With transition-state theory on r²SCAN+rVV10, we obtain for a single titanium adatom on a bare TaC(100) surface (remark: this method missed its lab check on barriers; a lower route may have been missed; functionals disagree on its spin) a hopping rate per path in the easiest direction at 25 °C of 7e+06 s⁻¹, a hopping rate per path in the easiest direction at 100 °C of 8.7e+07 s⁻¹, a hopping rate per path in the easiest direction at 250 °C of 1.5e+09 s⁻¹ and a hopping rate per path in the easiest direction at 400 °C of 7.4e+09 s⁻¹.
Calculations on the reaction MoH2Cp2* → MoHCp2* + H* on Si-terminated tetragonal MoSi2(112) precovered with 3.6 N(CH3)2 per nm² (1.65 nm² cell) with harmonic transition-state theory on RPBE//rev-vdW-DF2 (remark: may be too fast, as any rise to the separated fragments isn't counted; the reactant is unbound in this method, so this means little) yield a log10(k_f/s⁻¹) at 200 °C of 1.8, a log10(k_f/s⁻¹) at 300 °C of 3.8 and a log10(k_f/s⁻¹) at 400 °C of 5.1.
With r2SCAN, we obtain for Hf0.5Zr0.5O2 with the monoclinic P21/c structure and dual cation substitution by Sr (6.25%) and Ta (12.5%) (stress-free, one quasi-random Hf13Zr13Ta4Sr2O64 cell) a tr(ε^S)/3 (static, relative) of 20.5, a smallest eigenvalue of the static ε_r tensor at zero strain change of 16.3, an ε_2^S (static, ε_1^S ≤ ε_2^S ≤ ε_3^S, principal values) of 21.9 and a largest eigenvalue of the static dielectric tensor at fixed strain of 23.3.
With PBEsol on HSE06 geometries, we obtain for Si on the Al site neighboring N on the O site in theta-Al2O3 in No. 12 (charge +1, spin 1/2, on the Al site with 4 O at a mean 1.77 Å and the O site with 3 Al at a mean 1.79 Å, about C1 symmetry, nucleus: Al with 5 O at 1.87 to 2.00 Å and 1 N at 1.97 Å, 1.97 Å from the atom with the most spin) an aluminum-27 nuclear quadrupole coupling eQV_zz/h of 3.86 MHz and a local spin population from Voronoi analysis of -0.003 electrons.
With r2SCAN, we obtain for an interstitial O2 molecule in amorphous In-Ga-Zn oxide (In:Ga:Zn = 2:1:3) (remark: a learned potential made the glass; not checked against measurements, and a related check on crystals missed) a σ(U) over sites next to voids of 0.29 eV.
Calculations on Al on the C site in 4H-SiC (on the hexagonal site of C, net spin 1 μB at charge 0 and 0 μB at charge -1, in a metastable form at charge -1) with r2SCAN (remark: the same atoms are lower as another defect; such barriers missed their lab check, and real ones can be far lower) yield a classical barrier for electron capture at charge state 0 (configuration-coordinate diagram) of 0.43 eV, a Marcus-theory energy barrier to electron capture, initial charge 0 of 0.43 eV and an E_b (Marcus), hole capture, q = -1 of 1.08 eV.
Calculations on Al on Y's site in cubic Y2O3 in Ia-3 (on the Y site with 6 O neighbours at a mean 2.28 Å, net spin 2 μB at charge +2 and 1 μB at charge +1) with DD-r²SCAN (remark: such values missed their lab check) yield a vertical luminescence energy for conduction-band electron capture, initial defect charge +2 of 4.06 eV and a vertical excitation energy from the defect level to the CBM, initial charge state +1 of 6.69 eV.
With r²SCAN with semicore states, we obtain for an O atom (bonded to 1 Ga and 3 Zn at 1.85 to 2.33 Å) in amorphous Ga-Zn oxide (Ga:Zn = 1:5) (defect-free, quenched sample 7) (remark: such values missed their lab check; a learned potential made the glass) an oxygen-17 quadrupolar coupling C_Q of -3.40 MHz.
Calculations on CH3CHCHC* → CH2CHCHC* + H* on Al/Ru-terminated RuAl(110) with harmonic transition-state theory on optB88-vdW//rev-vdW-DF2 (remark: the same calculation in rev-vdW-DF2 missed its lab check on barriers) yield a log10(k_f/s⁻¹) at 200 °C of 6.4, a log10(k_f/s⁻¹) at 300 °C of 7.3, a log10(k_f/s⁻¹) at 400 °C of 8.0 and a log10 of the backward rate constant in site⁻¹ s⁻¹ at 300 °C and unit coverages of 6.7.
With DD-PBE0 on HSE06 geometries, we obtain for Sc on the Hf site neighboring Ga on the Hf site in ordered Hf0.5Zr0.5O2 in No. 7 (polar orthorhombic phase, Hf and Zr in alternate (001) planes, charge -1, spin 1/2, about C1 symmetry, nucleus: Ga with 6 O at 1.98 to 2.06 Å, part of the defect, 2.0 Å from the atom with the most spin) (remark: this charge is never the stable one) a C_Q(⁶⁹Ga) of 11.5 MHz and a local spin population from Voronoi analysis of -0.009 electrons.
With LDA, we obtain for polar orthorhombic (Pca2_1) HfO2, Ca on 3.12% of cation sites, compensating O vacancies on 1.56% of O sites, uncompensated O vacancies on 1.56% of O sites (stress-free, one quasi-random Hf31CaO62 cell) (remark: not checked against measurements) a tr(ε^S)/3 (static, relative) of 21.2, a direction-averaged optical permittivity of 5.29, a long-axis (a) static dielectric constant, strain-clamped of 18.9, a constant-strain static dielectric constant, b-axis component of 23.0 and a low-frequency dielectric constant along [001], the polar axis, at constant strain of 21.8.
With ωB97M-V//r²SCAN+rVV10, we obtain for the reaction O-H* + O-WF5* → (O)2WF4* + HF (later ligand exchange; following O-H* + WF6 → O-WF5* + HF; the grafted W is bonded to one O of the surface) on α-cristobalite SiO2(101) with 4.9 single silanols per nm² (1.63 nm² cell) (remark: not checked against measurements) a reaction energy ΔE_r to the isolated products of 0.72 eV, a reaction energy to the separated products at the best site found of 0.53 eV, an energy of reaction to the adsorbed products (desorption not included) of 0.87 eV and a product desorption energy of -0.15 eV.
With B3LYP-D4/C-PCM, we obtain for transition state 1 in the aqueous-phase Si–O scission of the SiO2 model cluster SiF3-OSiH3 by H3PO4 (4 further explicit waters, etchant at 1 mol/L, associative path; at this point: Si-O forms) a distance between the central Si and the leaving O of 1.601 Å, an unsigned wavenumber of the imaginary mode of 156 1/cm, a Si-O distance (forming bond) of 2.274 Å and an angle between the incoming and leaving groups at the reaction center of 83 °.
Calculations on the reaction Hf(cyclo[CCHCHCHCH])(CH3)2(Cp)* → Hf(CH3)2(Cp)* + cyclo[CCHCHCHCH]* on Si-terminated HfSi(210) (axes b < c < a) with harmonic transition-state theory on rev-vdW-DF2 (remark: this method missed its lab check on barriers; an adsorbate's ring lies on the surface, and has nearly left its metal) yield a log10(k_f/s⁻¹) at 200 °C of 3.2, a log10(k_f/s⁻¹) at 300 °C of 5.0 and a log10(k_f/s⁻¹) at 400 °C of 6.3.
With r²SCAN+rVV10, we obtain for a single W adatom on a free-standing 2H-WSe2 monolayer biaxially strained by −2% (compressive) (remark: the same atoms are lower as another defect; not checked against measurements) a binding energy of the free neutral atom to the sheet (positive if bound) of 1.11 eV.
With PBEsol on HSE06 geometries, we obtain for Zr on the Hf site neighboring La on the Hf site in monoclinic HfO2 (charge 0, spin 1/2, about C1 symmetry, nucleus: La with 7 O at 2.24 to 2.44 Å, part of the defect, 2.36 Å from the atom with the most spin) a local spin population from Voronoi analysis of 0.028 electrons.
Calculations on cubic NbN in No. 225 (in uniaxial strain normal to (110), lateral lattice held) with r2SCAN (remark: in r2SCAN the structure is unstable, or nearly so, even before it's strained) yield a relative change in volume ΔV/V_0 under 1.2% tensile strain of 1.2 %, a relative change in volume ΔV/V_0 under 3% tensile strain of 3.0 %, a relative change in volume ΔV/V_0 under 6% tensile strain of 6.0 %, a relative change in volume ΔV/V_0 under 9% tensile strain of 9.0 %, a relative change in volume ΔV/V_0 under 12% tensile strain of 12.0 % and a relative change in volume ΔV/V_0 under 15% tensile strain of 15.0 %.
Calculations on the reaction OH* + H* → O* + H2(g) (elimination from an adsorbed fragment; the group's H leaves with the other site's H) at two bonded surface atoms (In-OH and N-H) on otherwise clean InN(10-10) (1.61 nm² cell) with rev-vdW-DF2//r²SCAN+rVV10 (remark: not checked against measurements; the surface rearranged as it relaxed) yield a reaction energy to the separated products at the best site found of 4.04 eV.
With ωB97M-V/C-PCM//B3LYP-D4 with no outer waters, we obtain for [WO4]²⁻ + C3H6O3 ⇌ [WO3(C3H4O3)]²⁻ + H2O in water (ligand, in any protonation state: L-lactate) (remark: not checked against measurements, and ωB97M-V/SMD's mean absolute error on binding constants is 9.3 log units) a logarithm of the equilibrium constant (log_10 K) at 25 °C of 9.2.
With HSE06 on r²SCAN geometries, we obtain for an O atom (bonded to 2 Ga and 1 Zn; 2.69 Å from the defect) at an O vacancy holding one H (charge +1; as H on metal; the missing O was bonded to 3 Ga; nearest metals Ga at 1.9 Å, Ga at 2.4 Å, Ga at 2.8 Å, Zn at 2.9 Å and Zn at 3.4 Å) in amorphous gallium-zinc oxide (1:1 Ga:Zn) (remark: such values missed their lab check; a learned potential made the glass) an oxygen-17 quadrupolar coupling C_Q of 6.70 MHz.
Calculations on tetragonal (P42/nmc) HfO2 with Y on 3.12% of the cation sites and V on 3.12% of the cation sites (stress-free, one quasi-random Hf30YVO64 cell) with r²SCAN+rVV10 (remark: not checked against measurements; the tetragonal cell is distorted, and is tetragonal only on average) yield a short lattice constant of the pseudocubic cell of 5.059 Å, an intermediate axis length of the pseudocubic unit cell of 5.067 Å and a largest pseudocubic lattice parameter of 5.199 Å.
Calculations on SiH3CH3* → SiH2CH3* + H* on Ni/Si-terminated NiSi(111) with 0.6 iPr-dad per nm² (1.54 nm² cell, iPr-dad: 1,4-diisopropyl-1,4-diazabutadiene) with harmonic transition-state theory on RPBE//rev-vdW-DF2 (remark: an adsorbed state may be short-lived; the saddle is mainly another motion than the bond's breaking; the reactant is unbound in this method, so this means little) yield a log10(k_f/s⁻¹) at 200 °C of 7.7, a log10(k_f/s⁻¹) at 300 °C of 8.4 and a log10(k_f/s⁻¹) at 400 °C of 8.8.
With ωB97M-V/SMD//B3LYP-D4 with no outer waters, we obtain for [Sn(H3SiO4)2(OH)2(H2O)2] in aqueous solution (octahedral, singlet, ligand bound by 2 O, protonated at O ×6; ligand, in any protonation state: silicate) an IAO partial charge of Sn of 1.98 e, an average H3SiO4 ligand charge (IAO) of -0.62 e, a ⟨q_IAO⟩ of the OH ligands of -0.53 e, a mean q_IAO per H₂O ligand of 0.16 e and an IAO charge on the most positive H of 0.445 e.
With r²SCAN on r²SCAN+rVV10 geometries, we obtain for the reaction In-O + NH3 → In-NH2 + H-O of one molecule with one In-O bond in vitreous In2O3 (at one 2.15 Å bond picked for a low product, with the attacked In bonded to 6 O, and the leaving O to 4 In at angles of 95°, 103° and 124° to the bond) (remark: not checked against measurements; a learned potential made the glass; the search is unsure in glasses with a metal) a relative energy ΔE of the reactant complex (free gas + empty glass = 0) of 1.17 eV.
With r²SCAN+rVV10, we obtain for B1-phase ZnO with Na occupying 16.7% and In occupying 16.7% of cation sites (stress-free, one quasi-random Zn32Na8In8O48 cell) (remark: this method missed its lab check) a total energy difference with respect to the wurtzite phase of -57.2 meV per formula unit.
With HSE06 on r²SCAN geometries, we obtain for an In atom (bonded to 5 O; 3.89 Å from the defect) at an O vacancy (charge 0; the missing O was bonded to 1 In, 1 Ga and 2 Zn; nearest metals In at 1.5 Å, Zn at 1.8 Å, Ga at 2.0 Å, Zn at 2.5 Å and Ga at 3.6 Å) in amorphous 1:3:2 indium-gallium-zinc oxide (remark: such values missed their lab check, which had only other elements; a learned potential made the glass) a ¹¹⁵In NQCC (C_Q) of 233 MHz.
Calculations on Ca on Al's site next to Ca on Al's site in wurtzite AlN in P63mc (in its lowest form at each charge) with r2SCAN (remark: not checked against measurements) yield an acceptor ionization energy (0/−) of 0.59 eV, a linear pressure coefficient of ε(0/-1) − E_VBM of 4 meV/GPa and a pressure coefficient of the energy separation from the (0/-1) level up to the CBM of 38 meV/GPa.
Calculations on CH4 adsorbed on bare tetragonal SrTiO3(001), SrO-ended (coverage 0.83 per nm², intact) with r²SCAN+rVV10 (remark: the real surface's reconstruction is left out) yield an electronic adsorption energy ΔE_ads, exothermic negative of -0.24 eV.
With HSE06, we obtain for V_O defect in amorphous In-Ga-Zn oxide, In/Ga/Zn = 3/2/1 (mean over 4 sites with 2 In + 1 Ga + 1 Zn around the O site) (remark: a learned potential made the glass; not checked against measurements; the RPA puts such levels lower in energy; some of its traps are shallow in r2SCAN, and may ionise in a larger cell; at some sites another trap is over 1 eV lower) an E_c − ε(2+/0) of -0.37 eV.
With RPBE-D3//r²SCAN+rVV10, we obtain for N2O on 2×1-reconstructed Si0.5Ge0.5(100) with both atoms of each dimer capped by one Cl (coverage 0.82 per nm², intact) (remark: not checked against measurements; one random arrangement of the alloy; at best metastable, as a reacted form is lower in r2SCAN+rVV10) an electronic adsorption energy ΔE_ads, exothermic negative of -0.04 eV.
Calculations on interstitial H in amorphous In-Sc oxide (In:Sc = 5:1) with HISS (remark: a learned potential made the glass; not checked against measurements) yield an intersite standard deviation of the (+1/-1) level position (hydride centres only in the -1 state) of 0.19 eV.
With r2SCAN, we obtain for an O atom (bonded to 1 In, 2 Ga and 1 Zn; 2.41 Å from the defect) at an O vacancy holding two H (charge 0; as two H on metals; the missing O was bonded to 1 In and 2 Ga; nearest metals Ga at 1.8 Å, In at 2.2 Å, Ga at 2.4 Å, Ga at 3.4 Å and Ga at 3.8 Å) in amorphous 2:3:1 indium-gallium-zinc oxide (remark: such values missed their lab check; a learned potential made the glass) an oxygen-17 quadrupolar coupling C_Q of -1.88 MHz and an electric field gradient asymmetry parameter of 0.62.